Calculated properties

According to r²SCAN, solute Ni atoms in Ta₄N₃ (space group No. 139) (ordered compound, chemical-potential bounds set by the pure elements or by vacancy formation energy reaching zero, other compounds ignored) (remark: not checked against measurements; this route is in doubt) has an equilibrium activation energy of diffusion as an interstitial, from its most stable site (Ta-rich) of 5.46 eV and an equilibrium activation energy of diffusion as an interstitial, from its most stable site (N-rich) of 5.74 eV.

At the PBE0-D3(BJ)//ωB97X-D3(BJ) level, the gas-phase electron-impact dissociative ionization e + LaCl₃(C₂H₄) → LaCl₂(C₂H₄)⁺ + Cl + 2e (remark: not checked against measurements) shows a thermochemical threshold energy at 0 K of 10.84 eV.

At the PBE0-D3(BJ)/SMD//B3LYP-D4 level, the aqueous cleavage of the Ge-N bond of Ge(OH)3-NH2 (a cluster model of the oxidised surface of a nitride of Ge) by HF with H3O⁺ (3 further explicit waters, etchant at 1 mol/L, its parts already together, associative path) (remark: this method missed its lab check; in ωB97M-V/SMD it lies below a neighboring minimum, so is no barrier from that side) shows a Gibbs energy of the first transition state relative to the separated reactants (Ge-F forms and H transfer, 25 °C) of -14.5 kJ/mol.

According to r²SCAN on r²SCAN+rVV10 geometries, a free-standing (001) film of 6 cation layers cut from polar orthorhombic (Pca21) Hf0.5Zr0.5O2 (polar axis c, Hf and Zr in alternate planes, with 2 HF taken up on each face per 26 Å² cell, faces named by its polarization as cut) (remark: not checked against measurements) has an energy of the crystal that it was cut from relative to the bulk monoclinic (P21/c) phase of 55.3 meV per cation.

According to r²SCAN+rVV10, the reaction H2O(g) → OH* + H* (dissociative adsorption) at two neighbouring atoms of a step's edge (bare Si and bare Si) on otherwise H-covered Si(001)-2×1 with unrebonded SB steps (4.73 nm² cell) (remark: this method missed its lab check on barriers; a lower path may exist; a spin crossing wasn't calculated) has an activation barrier (from the adsorbed state) of 0.07 eV, a transition-state energy (relative to the separated reactants) of -0.82 eV and a reverse barrier of 2.08 eV.

According to rev-vdW-DF2, the splitting of surface-bound MoO into surface-bound Mo and O atoms on (10-11)-oriented, Si-terminated hexagonal MoSi₂ (remark: this method missed its lab check; the saddle has no imaginary mode on a rigid slab; the barrier may be far too high, as the path may not begin at the reactant's lowest pose) has an activation barrier from the adsorbed reactant of 0.93 eV.

At the LDA level, a (110) superlattice of rutile TiO2 and SiO2 (3 and 1 cation planes in turn, stress-free, space group Pmmm, the ideal rutile cell's axes a ≤ b, single domain at 0 K and fixed strain) (remark: the same calculation in r2SCAN+rVV10 missed its lab check; functionals give different space groups; undoped rutile TiO2 comes out much too soft) shows a lowest principal static permittivity of 42.0, a middle principal static permittivity of 148 and a highest principal static permittivity of 283.

At the B2GP-PLYP-D3(BJ)//ωB97X-D3(BJ) level, the gas-phase dissociative ionization e⁻ + AlEtCl2 → AlCl2⁺ + C2H5 + 2 e⁻ (remark: not checked against measurements) shows a thermochemical threshold energy at 0 K of 11.09 eV.